Compound & Space group & Case & Method & Remark & Result \\
\hline
alpha-quartz silicon(IV) oxide & P3_221 & C atom occupying a Si lattice site paired with a Zr atom occupying a Si lattice site, charge -1, spin 1/2, about C1 symmetry, nucleus: Zr with 5 O at 1.94 to 2.13 Å, part of the defect, 3.04 Å from the atom with the most spin & DD-PBE0 on HSE06 geometries & a lower, rearranged state exists & quadrupole interaction constant eQV_zz/h for zirconium-91 -54.4 MHz; Voronoi spin population of the atom 0.027 electrons \\
gaseous RuO(SiCl3)F3 & - & - & ωB97X-D3(BJ) & a species has a lower, rearranged form & permanent dipole moment 3.26 D \\
adsorbed cyclo[CCH2CH2CHCHCH2CH2CH] on θ-phase CuAl2(101) with Al/Cu termination & - & - & rev-vdW-DF2 & this method missed its lab check & formation energy w.r.t. CH4(g) + H2(g) 7.67 eV \\
wurtzite Al0.67Sc0.33N(0001) capacitor with short-circuited Pt(111) electrodes & - & 8 cation planes thick, ordered alloy with zigzag chains of the rarer cation, fcc Pt strained to fit the film, abrupt single-domain model, with Ga in place of all the outermost cations at its top interface, at the top electrode & spin-polarized r2SCAN+rVV10 on geometries relaxed without spin & the same calculation in r2SCAN+rVV10 missed its lab check; includes any change in the interface's bonding & Φn(P away from electrode) − Φn(P toward electrode) -0.66 eV \\
NbSi2 (niobium disilicide) & P6_222 & Ag atom occupying a Si lattice site & r2SCAN meta-GGA & not checked against measurements & solution energy of Ag relative to bulk Ag and bulk Si 2.25 eV \\
Ir(111), with a quarter layer of O in fcc hollows (2×2), after adsorbing 23.6 F per nm² & - & reaction F(g) → F(surface), 1.02 nm² cell & RPBE//r2SCAN+rVV10 & r2SCAN+rVV10 missed its lab check; a rebuilt layer, which a real surface needn't reach & mean reaction energy between zero coverage and this coverage -2.64 eV \\
initially clean Al(110) with 6.7 O atoms added per nm² & - & recoil ejection of O from the surface, kick along the outward normal to the O atom, which has 2 O-Al bonds to the surface and is outermost, 0.90 nm² cell at 0 K & r2SCAN+rVV10 on r2SCAN geometries & the same calculation in r2SCAN missed its lab check on differences between elements' cohesive energies & vertical dissociation energy for removing a neutral oxygen atom at fixed geometry 8.70 eV \\
Pbcn-phase HfO2 with 1.56% uncompensated O vacancies on the O sublattice & - & clamped to the polar phase's (001) plane at 0% biaxial strain, in its own lowest orientation, Hf32O63 cell & r2SCAN meta-GGA & not checked against measurements & smallest of the three pseudocubic lattice parameters 5.029 angstrom; intermediate pseudocubic lattice parameter 5.244 angstrom; longest pseudocubic lattice constant 5.628 angstrom \\